Calculated properties

Compound; Symmetry; Case; Functional; Remark; Result; experimental value
Al2HgS4; I-4; absolute temperature 600 K; r²SCAN; -; "phonon thermal conductivity (κ_ph) 1.2 W/(m·K); κ_lat without phonon-isotope scattering 1.2 W/(m·K); κ_L at 100 nm grain size 0.93 W/(m·K); thermal diffusivity α (lattice only) 0.68 mm²/s; volumetric heat capacity at constant volume 1.75 MJ/(m³ K); heat-capacity-weighted anharmonic linewidth (% of frequency) 5.1"; -
O5SiW; C2/c; -; HSE; -; "electronic dielectric constant 4.09; optical refractive index 2.02; double refraction 0.343; reflectance in the transparent region below the gap 0.114; α_el 10.7 Å³ per formula unit"; -
Hg2Ni2OF6; Fd-3m; -; r²SCAN+U; -; "F_vib including zero-point energy at 50 K 47 meV atom⁻¹; F_vib including zero-point energy at 100 K 44 meV atom⁻¹; F_vib including zero-point energy at 200 K 30 meV atom⁻¹; F_vib including zero-point energy at 298 K 7 meV atom⁻¹; F_vib including zero-point energy at 600 K -104 meV atom⁻¹; F_vib including zero-point energy at 1000 K -308 meV atom⁻¹"; -
Bi3In5S12; C2/m; electrons; HSE06 + spin-orbit coupling; -; "absolute Seebeck coefficient S(T = 300 K) at doping level N = 1e+18 cm⁻³ -552 uV/K; absolute Seebeck coefficient S(T = 300 K) at doping level N = 1e+19 cm⁻³ -354 uV/K; absolute Seebeck coefficient S(T = 300 K) at doping level N = 1e+20 cm⁻³ -160 uV/K; absolute Seebeck coefficient S(T = 300 K) at doping level N = 1e+21 cm⁻³ -33 uV/K"; -
Ag2MgSnTe4; I-4; p-type conduction; HSE06 + spin-orbit coupling; -; "absolute Seebeck coefficient S(T = 600 K) at doping level N = 1e+18 cm⁻³ 560 uV/K; absolute Seebeck coefficient S(T = 600 K) at doping level N = 1e+19 cm⁻³ 364 uV/K; absolute Seebeck coefficient S(T = 600 K) at doping level N = 1e+20 cm⁻³ 185 uV/K; absolute Seebeck coefficient S(T = 600 K) at doping level N = 1e+21 cm⁻³ 68 uV/K"; -
AgAlGeO4; I-4; electrons; HSE06 + spin-orbit coupling; -; "absolute Seebeck coefficient S(T = 300 K) at doping level N = 1e+18 cm⁻³ -379 uV/K; absolute Seebeck coefficient S(T = 300 K) at doping level N = 1e+19 cm⁻³ -191 uV/K; absolute Seebeck coefficient S(T = 300 K) at doping level N = 1e+20 cm⁻³ -57 uV/K"; -
minyulite (KAl2(PO4)2F·4H2O); -; electron carriers; HSE06 + spin-orbit coupling; -; "absolute Seebeck coefficient S(T = 300 K) at doping level N = 1e+18 cm⁻³ -416 uV/K; absolute Seebeck coefficient S(T = 300 K) at doping level N = 1e+19 cm⁻³ -224 uV/K; absolute Seebeck coefficient S(T = 300 K) at doping level N = 1e+20 cm⁻³ -73 uV/K"; -
In2TiO5; Pnma; at 300 K; r²SCAN; -; "phonon thermal conductivity (κ_ph) 5.2 W/(m·K); κ_lat without phonon-isotope scattering 5.2 W/(m·K); κ_L at 100 nm grain size 3.5 W/(m·K); thermal diffusivity α (lattice only) 1.9 mm²/s; volumetric heat capacity at constant volume 2.70 MJ/(m³ K); heat-capacity-weighted anharmonic linewidth (% of frequency) 3.5"; -
1T-SnSe2; P-3m1; -; r²SCAN and r²SCAN+rVV10; -; static dielectric constant κ 16.6; static permittivity 10 (along c, infrared reflectivity)
BaF8SrZn2; I-4; electron carriers; r²SCAN + spin-orbit coupling; -; "absolute Seebeck coefficient S(T = 900 K) at doping level N = 1e+18 cm⁻³ -563 uV/K; absolute Seebeck coefficient S(T = 900 K) at doping level N = 1e+19 cm⁻³ -366 uV/K; absolute Seebeck coefficient S(T = 900 K) at doping level N = 1e+20 cm⁻³ -179 uV/K"; -
CsCl-type AgLi; -; p-type conduction; HSE06 + spin-orbit coupling; -; "absolute Seebeck coefficient S(T = 600 K) at doping level N = 1e+18 cm⁻³ -5 uV/K; absolute Seebeck coefficient S(T = 600 K) at doping level N = 1e+19 cm⁻³ -5 uV/K; absolute Seebeck coefficient S(T = 600 K) at doping level N = 1e+20 cm⁻³ -5 uV/K; absolute Seebeck coefficient S(T = 600 K) at doping level N = 1e+21 cm⁻³ -5 uV/K"; -
B2Ta; I4_1/amd; -; PBEsol + spin-orbit coupling; -; "temperature coefficient of resistance (TCR) at 300 K 0.44 % per K; volume resistivity at 77 K 1.0 μΩ-cm; 8 nm wire resistivity at 300 K along the best of three axes 16 μΩ-cm; current-weighted average electron MFP ⟨ℓ⟩ at 300 K 7.3 nm; Drude scattering time τ at 300 K 7.5 fs; electronic contribution to the thermal conductivity at 300 K (Wiedemann–Franz law) 83 W/(m·K)"; -
Cu2La2O2SeTe; P4mm; -; r²SCAN; -; "electron Fröhlich coupling constant 1.32; electron polaron stabilization energy 47 meV; polaron mass for electrons 0.71 m₀; hole Fröhlich coupling constant 1.52; hole-polaron binding energy E_b 54 meV; hole polaron effective mass 0.92 m₀"; -
P2Se6TbTl; P2_1; -; r²SCAN and r²SCAN+rVV10; -; "refractive index n_b (E ∥ b) 2.728; refractive index n for polarisation along θ = 61° from z, φ = 180° from x 2.728; refractive index n for polarisation along θ = 29° from z, φ = 0° from x 2.771"; -
Ca4HoO(BO3)3; Cm; -; r²SCAN; signs depend on the cell's orientation; "r53 0.73 pm/V; r13 0.73 pm/V; r23 -0.65 pm/V; r51 0.45 pm/V"; -
AuNi2Sn4; R-3m; -; r²SCAN; -; "EPC constant λ 0.28; Σλ_ν/λ for the three lowest phonon branches (ν = 1–3) 23 %; SC transition temperature (Tc) 0.00 K; anisotropic superconducting transition temperature 0.00 K; renormalized Sommerfeld coefficient γ_0(1 + λ_ep) 7.6 mJ/(K² mol of formula units); electronic density of states N(E_F) for both spin directions 0.36 per eV per atom"; -